SrPbTi2O6 in Pmm2, no. 25, neutral Ti vacancy defect, 30-atom supercell by DFT-PBEsol → net spin moment of the cell 0.000 μB, largest spin moment on one atom 0.000 μB
fergusonite lanthanum niobate in C2/c, no. 15, neutral Nb interstitial, 24-atom supercell by DFT-PBEsol → net spin moment of the cell 1 μB, largest spin moment on one atom 0.220 μB